monoclinic WMoO6 (P21/m, No. 11), biaxial ε∥ = +1%, (001) plane
functional: PET-MAD-S 1.6 (machine-learned potential)
energy relative to the unstrained structure: 2.029 meV atom⁻¹
average in-plane stress (σxx + σyy)/2 (tensile > 0): 2.320 GPa